First-principles data

LAK gives BaCdPb2 (Amm2, No. 38) a density of states within about 0.2 eV of the Fermi level of 0.381 states/eV per atom and a mean Fermi velocity of 6.239 10⁵ m/s.

rev-vdW-DF2 gives Re3NbS5Se3 (P3m1, No. 156) a volume of 19 Å³/atom.

PBEsol gives Al4PAs2Sb (Pmm2, No. 25) (+1% biaxial strain in the (001) plane) a longest distance from P to its first shell of neighbours of 2.425 Å and a strain normal to the (001) plane of -1.048 %.

revPBE gives Fe3C (Pnma) (-2.4% biaxial strain in the (001) plane) a net magnetic moment of 1.3 μB/atom. In experiments on unstrained Fe3C (cementite, Pnma), the saturation moment per atom is 1.2 μB (291 K, average per Fe atom at 18 C).

TPSS predicts that TiTaC2 (C2/m, No. 12) (+2.25% uniaxial strain along [001]) has a density of states within about 0.2 eV of the Fermi level of 0.292 states/eV per atom.

Stillinger-Weber (force field) gives wurtzite CdTe (P6_3mc, No. 186) (-1% biaxial strain in the (0001) plane) an energy relative to the unstrained cell of 1.753 meV/atom and a mean in-plane stress, positive in tension of -0.835 GPa.

HSE06@PBE predicts that Ga4Se3S (P3m1, No. 156) has a calculated band gap of 1.7 eV.

PBEsol gives TiGeSi2N4O2 (P1, No. 1) (+1.2% uniaxial strain along [010]) a lattice constant a of 5.070 Å, a lattice constant b of 5.493 Å, a lattice constant c of 5.417 Å, a density of 3.295 g/cm³, a mean distance to the nearest neighbour of 1.719 Å and a shortest distance from O to its first shell of neighbours of 1.647 Å.

PBE0@PBE gives GaAlN2 (P3m1, No. 156) (P3m1 order with 33% unlike pairs) a calculated band gap of 4.6 eV.

WC gives KBr (Fm-3m, No. 225) (on the lattice of KCl) a hole mass (harmonic mean over directions) of 1.048 m_e.

PBEsol predicts that CuAu-type InGaP2 has a shear modulus (Hill average) of 40.44 GPa, a Young's modulus (Hill average) of 102.7 GPa, an elastic constant C11 of 135.7 GPa, an elastic constant C12 of 30.12 GPa and an elastic constant C13 of 56.41 GPa.

PET-OMat-S (machine-learned potential) gives Zn4S3Se (Cmmm, No. 65) a formation energy of -0.5 eV/atom.